Simulation summary

Crystal & Space group & Case & Functional & Remark & Result \\
\hline
VSn2 & Fddd & (010) surface, 9.5 Å film & PBE & - & density of states within about 0.2 eV of the Fermi energy 0.798 states/eV per atom \\
intermetallic MgW & Cmmm & (100) face, slab thickness = 10.1 Å & LDA & - & density of states within about 0.2 eV of the Fermi energy 0.854 states/eV per atom \\
corundum-type Ti2O3 & R-3c & - & PBE & doubtful & density of states within about 0.2 eV of the Fermi energy 0.402 states/eV per atom \\
WNbS2Se2 & Cm & two-dimensional structure, N = 2 layers & PW91 & - & density of states within about 0.2 eV of the Fermi energy 0.542 states/eV per atom \\
titanium niobium oxide TiNbO4 & Cmmm & - & vdW-DF-cx & - & density of states within about 0.2 eV of the Fermi energy 0.559 states/eV per atom \\
zinc nickel telluride ZnNiTe2 & P-3m1 & (10-10) face, slab thickness = 11.0 Å & r2SCAN & - & density of states within about 0.2 eV of the Fermi energy 0.595 states/eV per atom \\
Al & Fm-3m & (111) face, slab thickness = 11.5 Å & WC & - & density of states within about 0.2 eV of the Fermi energy 0.421 states/eV per atom \\
intermetallic Ti2Ag & - & thin film exposing the (001) face, thickness ~12 Å, Hf replacing the outermost Ti atoms & r2SCAN & - & density of states within about 0.2 eV of the Fermi energy 0.976 states/eV per atom \\
tungsten telluride WTe2 & Pmn21 & two-dimensional structure, N = 2 layers & LDA & - & density of states within about 0.2 eV of the Fermi energy 0.172 states/eV per atom \\
CdI2-type FeI2 & - & two-dimensional structure, 1L & LDA (VWN) & not the ground state & density of states within about 0.2 eV of the Fermi energy 1.271 states/eV per atom; spin polarisation in the vicinity of the Fermi level -97.66 %; maximum atom-resolved spin moment 3.395 μB \\
titanium molybdenum carbide TiMoC2 & R-3m & (11-20) face, slab thickness = 6.1 Å & r2SCAN & - & density of states within about 0.2 eV of the Fermi energy 0.490 states/eV per atom \\
Ta2AsP & Imm2 & (100) face, slab thickness = 10.1 Å & r2SCAN & - & density of states within about 0.2 eV of the Fermi energy 0.359 states/eV per atom \\
TaGa2Al & I-4m2 & (100) surface, 3.8 Å film & PBEsol & - & density of states within about 0.2 eV of the Fermi energy 0.630 states/eV per atom \\
D022 Ga3Nb & - & (100) face, slab thickness = 7.7 Å & WC & - & density of states within about 0.2 eV of the Fermi energy 0.565 states/eV per atom \\
titanium vanadium oxide TiVO4 & I-4m2 & (100) face, slab thickness = 5.7 Å & LDA & - & density of states within about 0.2 eV of the Fermi energy 0.366 states/eV per atom; spin polarisation in the vicinity of the Fermi level 82.03 %; maximum atom-resolved spin moment 0.790 μB \\
intermetallic PdNiBi2 & P-3m1 & (10-10) face, slab thickness = 7.4 Å & PBE & - & density of states within about 0.2 eV of the Fermi energy 0.863 states/eV per atom \\
intermetallic ScHfCu2 & P4/mmm & (110) face, slab thickness = 9.0 Å & PBE & - & density of states within about 0.2 eV of the Fermi energy 1.085 states/eV per atom \\
barium gold lead oxide BaAu2PbO4 & C2/m & (010) face, slab thickness = 9.5 Å & revPBE & doubtful & density of states within about 0.2 eV of the Fermi energy 0.395 states/eV per atom \\
vanadium chloride VCl3 & R-3 & - & LDA & - & density of states within about 0.2 eV of the Fermi energy 0.965 states/eV per atom; spin polarisation in the vicinity of the Fermi level 100 %; maximum atom-resolved spin moment 1.808 μB \\
intermetallic NbNiAl2 & I-4m2 & (100) face, slab thickness = 5.7 Å & PBEsol & - & density of states within about 0.2 eV of the Fermi energy 0.760 states/eV per atom \\
manganese iron oxide MnFeO2 & I41/amd & (001) face, slab thickness = 8.9 Å & LDA & - & density of states within about 0.2 eV of the Fermi energy 0.737 states/eV per atom; spin polarisation in the vicinity of the Fermi level -37.64 %; maximum atom-resolved spin moment 4.113 μB \\
zirconium titanium nitride ZrTi2N3 & Immm & (010) face, slab thickness = 6.5 Å & PBE & - & density of states within about 0.2 eV of the Fermi energy 0.369 states/eV per atom \\
intermetallic AgAl3 & C2/m & (001) face, slab thickness = 14.4 Å & PBEsol & - & density of states within about 0.2 eV of the Fermi energy 0.347 states/eV per atom \\
HfZr2CN2 & Immm & - & vdW-DF-cx & - & density of states within about 0.2 eV of the Fermi energy 0.270 states/eV per atom \\